With r²SCAN ΔSCF on r²SCAN+rVV10 geometries, we obtain for a C atom (bonded to 3 C and Ru) of intact adsorbed Ru(EtCp)2 on pristine p(2×2)-reconstructed Ge(100) with buckled dimers (coverage = 0.78/nm2) (remark: its lab check passed, but had no case like this; partly dissociated, with a bond stretched by over 18%; less sure, as electrons probably drifted into a level that the hole pulls down) a BE(C 1s) relative to E_vac of the surface prior to adsorption (single-line experimental calibration) of 290.04 eV.
With HSE06 ΔSCF on r²SCAN+rVV10 geometries, we obtain for a C atom (in a molecule with no bond to the surface; bonded to H, C and N; C-C 1.37 Å, C-N 1.38 Å) of intact adsorbed imidazole on (OH + H)/Si(100)-(2×1) (one pair per dimer, all OH on one side of the row) (coverage = 0.85/nm2) (remark: the surface is metastable, as it has a lower form) a BE(C 1s) relative to E_vac of the surface prior to adsorption (single-line experimental calibration) of 290.73 eV.
With HSE06 ΔSCF on r²SCAN+rVV10 geometries, we obtain for a C atom (bonded to 3 H and O; one of 5 alike) of intact adsorbed Ta(OMe)5 on (101)-oriented α-cristobalite SiO2 with a single-silanol surface concentration of 4.9 × 10¹⁴ cm⁻² (coverage = 0.61/nm2) (remark: its lab check passed, but had no case like this) a BE(C 1s) relative to E_vac of the surface prior to adsorption (single-line experimental calibration) of 291.61 eV.
Calculations on a C atom (bonded to O and S) of intact adsorbed COS on pristine ruthenium (0001) substrate (coverage = 0.99/nm2) with PBEsol ΔSCF on r²SCAN+rVV10 geometries (remark: its lab check passed, but had no case like this; at best metastable, as a reacted form is lower) yield a C 1s binding energy (referenced to the Fermi level, calibrated to one measured line) of 286.73 eV.
With HSE06 ΔSCF on r²SCAN+rVV10 geometries, we obtain for a C atom (in C2H6AlO; bonded to 3 H and Al) of the adsorbed product of the step O-AlMe2* + H2O2 → O-AlMe(OMe)* + H2O (earlier: AlMe3 monomer binds at O-H and loses Me as CH4) on hydroxylated α-Al2O3(0001), with 15.3 bridging OH per nm² (coverage 0.73 per nm²) (remark: its lab check passed, but had no case like this; the product may have lower forms) a BE(C 1s) relative to E_vac of the surface prior to adsorption (single-line experimental calibration) of 287.80 eV.
With PBEsol ΔSCF on r²SCAN+rVV10 geometries, we obtain for a C atom (in C2H6Al; bonded to 3 H and Al; C-Al 1.95 Å) of the adsorbed product of the step O-H* + AlMe3 → O-AlMe2* + CH4 on OH-terminated anatase TiO2(001) (4.7 terminal OH nm⁻²) (coverage = 0.78/nm2) (remark: its lab check passed, but had no case like this; the real surface's full reconstruction is left out; the product may have lower forms) a BE(C 1s) relative to E_vac of the surface prior to adsorption (single-line experimental calibration) of 288.10 eV.
Calculations on a C atom (in C6H18N3Ti; bonded to 3 H and N; one of 6 alike) of the adsorbed product of the step Ti(NMe2)4 → Ti(NMe2)3* + NMe2* on pristine palladium (111) substrate (coverage = 0.95/nm2) with RPBE ΔSCF on r²SCAN+rVV10 geometries (remark: its lab check passed, but had no case like this; the product may have lower forms) yield a C 1s binding energy (referenced to the Fermi level, calibrated to one measured line) of 285.24 eV.
With PBEsol ΔSCF on r²SCAN+rVV10 geometries, we obtain for a C atom (in C2H6N; bonded to 3 H and N, and to Ta of the surface; one of 2 alike) of reacted SiMe2(NMe2)2 (split into C4H12NSi (on Ta) and C2H6N (on Ta)) on bare θ-TaN(0001), ending in Ta (coverage = 1.12/nm2) (remark: its lab check passed, but had no case like this; the surface is metastable, as it has a lower form; other products may be lower) a C 1s binding energy (referenced to the Fermi level, calibrated to one measured line) of 285.75 eV.
Calculations on a C atom (bonded to 3 H and Si; one of 3 alike) of intact adsorbed SiMe3Cl on bare zinc-blende ZnS(110) (coverage 0.82 per nm²) with r²SCAN ΔSCF on r²SCAN+rVV10 geometries (remark: its lab check passed, but had no case like this) yield a BE(C 1s) relative to E_vac of the surface prior to adsorption (single-line experimental calibration) of 290.11 eV.
Calculations on a C atom (bonded to 3 H and Si; one of 2 alike) of intact adsorbed SiMe2(NMe2)2 on bare monoclinic-phase HfO2 (001) substrate (coverage = 0.95/nm2) with r²SCAN ΔSCF on r²SCAN+rVV10 geometries (remark: its lab check passed, but had no case like this; the surface is metastable, as it has a lower form; a bond of the surface opens) yield a BE(C 1s) relative to E_vac of the surface prior to adsorption (single-line experimental calibration) of 289.99 eV.
Calculations on a C atom (bonded to H and 2 C) of intact adsorbed HfCp(NMe2)3 on pristine iridium (111) substrate (coverage = 0.98/nm2) with r²SCAN ΔSCF on r²SCAN+rVV10 geometries (remark: its lab check passed, but had no case like this; partly dissociated, with a bond stretched by over 18%) yield a C 1s binding energy (referenced to the Fermi level, calibrated to one measured line) of 283.78 eV.
Calculations on a C atom (bonded to 2 H, and to 2 Si and Ti of the surface) of intact adsorbed CH2 on clean C54 TiSi2(001) surface (coverage = 0.64/nm2) with RPBE ΔSCF on r²SCAN+rVV10 geometries (remark: its lab check passed, but had no case like this; the thin slab distorts; the surface is metastable, as it has a lower form) yield a C 1s binding energy (referenced to the Fermi level, calibrated to one measured line) of 284.37 eV.